MoPt [Pmma], -2.4% biaxial strain in the (010) plane; PBEsol; atomic volume 14.5 Å^3/atom
Co$_2$P$_2$SeS [P2$_1$]; PBEsol+U; atomic volume 13.5 Å^3/atom